Crystal & Symmetry & Theory & Result \\
\hline
TiCoSn & Pnma & DFT-r2SCAN & Co quadrupolar coupling magnitude 22.9 MHz; highest zero-field quadrupole resonance frequency of the Co nuclei 4.71 MHz; EFG V$_{zz}$ (Sn) 7.60 ×10²¹ V/m²; asymmetry parameter of the electric field gradient at Sn 0.12 \\
Ti6Fe5Cu & Immm & DFT-r2SCAN & magnetic moment on the copper atom -0.07 μ_B \\
TaRuB & Pbam & DFT-r2SCAN & mean Bader atomic volume of tantalum 12.0 Å3; mean Bader atomic volume of ruthenium 15.6 Å3; mean Bader atomic volume of boron 8.6 Å3 \\
Cu$_{3}$PS$_{4}$ & #121 & r2SCAN shifted to the HSE06 gap & n(E ⊥ c) at 589 nm 3.16; c-axis refractive index at 589 nm 3.19 \\
SrCa(CO3)2 & C2/c & DFT-r2SCAN & d$_{NN}$(C–O) 1.28 Å; d$_{NN}$(Ca–O) 2.34 Å; d$_{NN}$(Sr–O) 2.58 Å \\
Sc$_{3}$Ir$_{4}$Ga & #166 & DFT-r2SCAN & unscreened plasma frequency 0.58 eV; root-mean-square Fermi velocity 4.45 ×10⁵ m/s; bulk resistivity × electron mean free path 721 ×10⁻¹⁶ Ω m²; lowest free-carrier plasma energy 0.55 eV; maximum plasma energy ħω_p 0.60 eV; product of resistivity and electron mean free path along the most favourable axis 690 ×10⁻¹⁶ Ω m² \\
ZrCoNi$_{2}$ & #123 & DFT-r2SCAN & net magnetic moment μ 0.19 Bohr magnetons per atom \\
NaPm(SeO4)2 & I-4m2 & DFT-r2SCAN & d$_{NN}$(Se–O) 1.64 Å; d$_{NN}$(Pm–O) 2.39 Å; d$_{NN}$(Na–O) 2.40 Å \\
Rh2AuIn2 & P4/mbm & DFT-r2SCAN & unscreened Drude plasma frequency ħω_p 4.40 eV; lowest principal unscreened plasma frequency 4.35 eV; lowest plasmon frequency 11.41 eV; negative of the ratio of the real to the imaginary part of the permittivity at 633 nm 0.27; percentage of solar radiation absorbed by an opaque slab 42 %; visible light transmission (VLT) through a 10 nm film 33 % \\
Cu$_{2}$IrIn & #123 & DFT-r2SCAN & CIELAB lightness 77; a* 5; colour coordinate b* 0.00; CIELAB chroma C* 5 \\
Ni$_{7}$Ga$_{2}$Ge$_{2}$ & #187 & DFT-r2SCAN & n(Ge 4s) per atom summed over filled states 1.5; centre of gravity of the occupied Ge 4s states with respect to the Fermi energy -9.73 eV; n(Ge 4p) per atom summed over filled states 3.0; centre of gravity of the occupied Ge 4p states with respect to the Fermi energy -4.58 eV \\
Mg5ZrAg4 & P4/mmm & DFT-r2SCAN & average net Bader charge per Mg atom 1.47 e; average net Bader charge per Zr atom -0.99 e; average net Bader charge per Ag atom -1.59 e \\
Zr4CoPdAs2 & Pm & DFT-r2SCAN & zirconium 4d density of states at the Fermi energy per eV per zirconium atom 0.74; cobalt 3d density of states at the Fermi energy per eV per cobalt atom 0.55; palladium 4d density of states at the Fermi energy per eV per palladium atom 0.18; arsenic 4s density of states at the Fermi energy per eV per arsenic atom 0.011; arsenic 4p density of states at the Fermi energy per eV per arsenic atom 0.093 \\
Rb$_{2}$Ni$_{2}$PtSe$_{4}$ & #69 & r2SCAN+rVV10 & energy above hull (E$_{hull}$) 9 meV atom⁻¹; cohesive energy (E$_{coh}$) 3.91 eV per atom; density ρ 5.99 g cm⁻³; ΔH$_{f}$ (incl. SOC) -0.743 eV per atom \\
Zr2MoIn & P4/mmm & DFT-r2SCAN & spectral position of the reflectivity minimum 660 nm; reflectance at the dip minimum 50 % \\
Sr(ClO$_{4}$)$_{2}$·9H$_{2}$O & #63 & r2SCAN+rVV10 & formation energy per atom -1.00 eV per atom \\
Cu$_{2}$AuZn$_{5}$ & #69 & DFT-r2SCAN & copper 3d density of states at the Fermi energy per eV per copper atom 0.059; gold 5d density of states at the Fermi energy per eV per gold atom 0.046; zinc 3d density of states at the Fermi energy per eV per zinc atom 0.005 \\
HfRhSi & #62 & DFT-r2SCAN & EFG V$_{zz}$ (Hf) -9.09 ×10²¹ V/m²; asymmetry parameter of the electric field gradient at Hf 0.05; Hf quadrupolar coupling magnitude 741 MHz; highest zero-field quadrupole resonance frequency of the Hf nuclei 159 MHz; EFG V$_{zz}$ (Rh) -3.67 ×10²¹ V/m²; asymmetry parameter of the electric field gradient at Rh 0.78 \\
LiCeCu$_{2}$P$_{2}$ & #164 & DFT-r2SCAN & formation energy per atom -0.90 eV per atom \\
La$_{2}$Mo$_{2}$Si$_{2}$C & #12 & DFT-r2SCAN & lanthanum 5d density of states at the Fermi energy per eV per lanthanum atom 0.20; lanthanum 4f density of states at the Fermi energy per eV per lanthanum atom 0.028; molybdenum 4d density of states at the Fermi energy per eV per molybdenum atom 0.43; silicon 3p density of states at the Fermi energy per eV per silicon atom 0.038; carbon 2p density of states at the Fermi energy per eV per carbon atom 0.030 \\
Sr$_{2}$MgIn$_{3}$ & #69 & DFT-r2SCAN & n(In 5s) per atom summed over filled states 1.4; centre of gravity of the occupied In 5s states with respect to the Fermi energy -5.64 eV; n(In 5p) per atom summed over filled states 2.8; centre of gravity of the occupied In 5p states with respect to the Fermi energy -1.88 eV \\
LaNiZr2N4 & Cmcm & DFT-r2SCAN & bulk modulus −V(∂P/∂V) 205 GPa \\
Gd$_{2}$Co$_{17}$ & #166 & DFT-r2SCAN & n(Gd 5d) per atom summed over filled states 2.6; centre of gravity of the occupied Gd 5d states with respect to the Fermi energy -2.87 eV; n(Gd 4f) per atom summed over filled states 7.0; centre of gravity of the occupied Gd 4f states with respect to the Fermi energy -4.84 eV; n(Co 3d) per atom summed over filled states 7.7; centre of gravity of the occupied Co 3d states with respect to the Fermi energy -2.90 eV \\
Lu$_{2}$TlC & #194 & DFT-r2SCAN & worst-axis resistivity scaling figure of merit ρ$_{0}$ × λ 317 ×10⁻¹⁶ Ω m² \\
Fe$_{3}$InGe$_{2}$ & #191 & DFT-r2SCAN & EFG V$_{zz}$ (Ge) -15.4 ×10²¹ V/m²; asymmetry parameter of the electric field gradient at Ge 0.00; Ge quadrupolar coupling magnitude 72.8 MHz; highest zero-field quadrupole resonance frequency of the Ge nuclei 12.1 MHz \\
RhIrAl$_{2}$ & #123 & DFT-r2SCAN & optical reflectivity R at 450 nm 42 %; optical reflectivity R at 550 nm 44 %; optical reflectivity R at 633 nm 46 %; optical reflectivity R at 650 nm 47 % \\
CoCr(PO$_{4}$)$_{2}$ & #11 & r2SCAN+U & formation energy per atom -2.18 eV per atom \\
NaInZrBr$_{6}$ & #163 & r2SCAN+rVV10 & computed electronic band gap 1.61 eV \\
Pt$_{2}$ZnGa$_{3}$ & #26 & DFT-r2SCAN & CIELAB lightness 78; a* -1; colour coordinate b* 0.00; CIELAB chroma C* 1 \\
PaMo$_{4}$O$_{12}$ & #139 & DFT-r2SCAN & Weiss temperature -93 K \\
C6H4AgN5 & P-1 & r2SCAN+rVV10 & second-order elastic constant C$_{24}$ -12.6 GPa; second-order elastic constant C$_{25}$ -0.1 GPa; second-order elastic constant C$_{26}$ 0.5 GPa; second-order elastic constant C$_{34}$ -22.7 GPa; second-order elastic constant C$_{35}$ -5.0 GPa; second-order elastic constant C$_{36}$ 4.4 GPa \\
Cu2AlF6 & Pnnm & DFT-r2SCAN & average electron effective mass 22.00 m_e \\